DFT results

Within r2SCAN+rVV10 shifted to the HSE06 gap, Cs2AsBr5 in I4mm is found to have a refractive index at 589 nm (E ⊥ c) of 2.14 and a refractive index n in the crystallographic c direction at λ = 589 nm of 1.87. Within r2SCAN shifted to the HSE06 gap, AgIrS₂ in No. 194 is found to have a refractive index at 589 nm (E ⊥ c) of 3.52 and a refractive index n in the crystallographic c direction at λ = 589 nm of 4.19. YBiV₂O₈ in No. 119 was studied in r2SCAN shifted to the HSE06 gap + SOC, where its refractive index at 589 nm (E ⊥ c) equals 2.19 and its refractive index n in the crystallographic c direction at λ = 589 nm equals 2.42. Cs2CaPaS4 in P2/m was studied in r2SCAN+rVV10 shifted to the HSE06 gap, where its refractive index at 589 nm approximately along c* equals 2.17, its n_b(589 nm) equals 2.19 and its n(589 nm) at 5° from the a axis equals 2.22. Rb₂NaLiSe₂ in No. 72 was studied in r2SCAN+rVV10 shifted to the HSE06 gap, where its a-axis refractive index at 589 nm equals 2.04, its n_b(589 nm) equals 2.05 and its refractive index n in the crystallographic c direction at λ = 589 nm equals 2.04. Fr₂NiI₅ in No. 107 was studied in r2SCAN+U+rVV10 shifted to the HSE06 gap, where its refractive index at 589 nm (E ⊥ c) equals 2.36 and its refractive index n in the crystallographic c direction at λ = 589 nm equals 1.88. Pb₃Bi₂Se₂S₄ in No. 166 was studied in r2SCAN shifted to the HSE06 gap + SOC, where its refractive index at 589 nm (E ⊥ c) equals 4.76 and its refractive index n in the crystallographic c direction at λ = 589 nm equals 4.53. Within r2SCAN shifted to the HSE06 gap, Sr6FeN5 in P63/mcm is found to have a refractive index at 589 nm (E ⊥ c) of 2.42 and a refractive index n in the crystallographic c direction at λ = 589 nm of 2.47. Rb2SrCeS4 in P2/m was studied in r2SCAN+rVV10 shifted to the HSE06 gap, where its refractive index (589 nm, 39° from c) equals 2.15, its n_b(589 nm) equals 2.38 and its n(589 nm) at 21° from the a axis equals 2.43. manganese phosphorus trisulfide (MnPS₃) in No. 14 was studied in r2SCAN shifted to the HSE06 gap, where its n_b(589 nm) equals 2.48, its refractive index (589 nm, 44° from c) equals 2.48 and its n(589 nm) at 19° from the a axis equals 2.63. Within r2SCAN shifted to the HSE06 gap, PaGeO₄F in No. 12 is found to have a n(589 nm) at 7° from the a axis of 1.85, a refractive index at 589 nm approximately along c* of 1.88 and a n_b(589 nm) of 1.88. Within r2SCAN+rVV10 shifted to the HSE06 gap, RbMgAsCl₆ in No. 149 is found to have a refractive index at 589 nm (E ⊥ c) of 1.93 and a refractive index n in the crystallographic c direction at λ = 589 nm of 1.89. Within r2SCAN+rVV10 shifted to the HSE06 gap, CsHg₃Br₇ in No. 12 is found to have a n(589 nm) at 41° from the a axis of 1.93, a n_b(589 nm) of 2.12 and a refractive index (589 nm, 38° from c) of 2.41. Within r2SCAN shifted to the HSE06 gap, BiHgOS in C2 is found to have a n(589 nm) at 44° from the a axis of 2.95, a n_b(589 nm) of 3.11 and a refractive index (589 nm, 34° from c) of 3.59. FrMnAs in No. 129 was studied in r2SCAN+rVV10 shifted to the HSE06 gap, where its refractive index at 589 nm (E ⊥ c) equals 3.95 and its refractive index n in the crystallographic c direction at λ = 589 nm equals 3.71. (N₂H₅)₂(C₂N₈) in No. 2 was studied in r2SCAN+rVV10 shifted to the HSE06 gap, where its refractive index (589 nm, nearly ⊥ bc plane) equals 1.52, its refractive index (589 nm, 33° from c) equals 1.79 and its principal refractive index at 589 nm (47° from b) equals 1.86. Within r2SCAN+rVV10 shifted to the HSE06 gap, RbCuMgTe₂ in No. 67 is found to have an a-axis refractive index at 589 nm of 2.38, a n_b(589 nm) of 2.42 and a refractive index n in the crystallographic c direction at λ = 589 nm of 2.42. Within r2SCAN shifted to the HSE06 gap + SOC, CsBiHg₂S₄ in No. 23 is found to have an a-axis refractive index at 589 nm of 3.49, a n_b(589 nm) of 3.01 and a refractive index n in the crystallographic c direction at λ = 589 nm of 2.80. Within r2SCAN shifted to the HSE06 gap, LiGa(PO₄)F in No. 2 is found to have a refractive index (589 nm, 9° from c) of 1.61, a n(589 nm) at 42° from the a axis of 1.62 and a principal refractive index at 589 nm (21° from b) of 1.63. ordered Ba₀.₅Ca₀.₅Te₂ in No. 125 was studied in r2SCAN+rVV10 shifted to the HSE06 gap, where its refractive index at 589 nm (E ⊥ c) equals 4.19 and its refractive index n in the crystallographic c direction at λ = 589 nm equals 2.88. Within r2SCAN+rVV10 shifted to the HSE06 gap, LaBiS3 in P21/m is found to have a n(589 nm) at 6° from the a axis of 3.37, a refractive index at 589 nm approximately along c* of 3.49 and a n_b(589 nm) of 3.52. Within r2SCAN shifted to the HSE06 gap, rubidium zirconate (Rb₂ZrO₃) in No. 63 is found to have an a-axis refractive index at 589 nm of 1.76, a n_b(589 nm) of 1.82 and a refractive index n in the crystallographic c direction at λ = 589 nm of 1.78. C12H19O4P in P21 was studied in r2SCAN+rVV10 shifted to the HSE06 gap, where its n_b(589 nm) equals 1.61, its n(589 nm) at 28° from the a axis equals 1.64 and its refractive index (589 nm, 18° from c) equals 1.70. Mg₂ZnF₆ in No. 164 was studied in r2SCAN shifted to the HSE06 gap, where its refractive index at 589 nm (E ⊥ c) equals 1.42 and its refractive index n in the crystallographic c direction at λ = 589 nm equals 1.40. rubidium hydrosulfide (RbSH) in No. 11 was studied in r2SCAN+rVV10 shifted to the HSE06 gap, where its n(589 nm) at 24° from the a axis equals 1.72, its refractive index (589 nm, 12° from c) equals 1.72 and its n_b(589 nm) equals 1.73. Within r2SCAN+U shifted to the HSE06 gap, Mg₆MnFeO₈ in No. 123 is found to have a refractive index at 589 nm (E ⊥ c) of 1.87 and a refractive index n in the crystallographic c direction at λ = 589 nm of 1.88. Ba₂ThCd₂Sb₄ in No. 12 was studied in r2SCAN+rVV10 shifted to the HSE06 gap, where its refractive index (589 nm, 33° from c) equals 3.86, its n(589 nm) at 53° from the a axis equals 4.22 and its n_b(589 nm) equals 4.84. Within r2SCAN+rVV10 shifted to the HSE06 gap, C₄H₂N₂O₂STl₂ in No. 14 is found to have a refractive index (589 nm, nearly ⊥ bc plane) of 2.04, a refractive index (589 nm, 5° from c) of 2.36 and a n_b(589 nm) of 2.48. Cs₃CdGe₂Br₉ in No. 164 was studied in r2SCAN+rVV10 shifted to the HSE06 gap, where its refractive index at 589 nm (E ⊥ c) equals 2.59 and its refractive index n in the crystallographic c direction at λ = 589 nm equals 2.90. Within r2SCAN shifted to the HSE06 gap, Cu₄W₃MoO₁₆ in No. 1 is found to have a refractive index (589 nm, 24° from c) of 2.16, a n(589 nm) at 27° from the a axis of 2.44 and a refractive index n for 589 nm light polarised nearly perpendicular to (010) of 2.53. Dy₃NiGaS₇ in No. 173 was studied in r2SCAN shifted to the HSE06 gap, where its refractive index at 589 nm (E ⊥ c) equals 2.60 and its refractive index n in the crystallographic c direction at λ = 589 nm equals 2.68. Ba₄Co₃NbO₁₂ in No. 1 was studied in r2SCAN+U shifted to the HSE06 gap, where its principal refractive index at 589 nm (48° from b) equals 2.44, its n(589 nm) at 16° from the a axis equals 2.47 and its refractive index (589 nm, 5° from c) equals 2.63.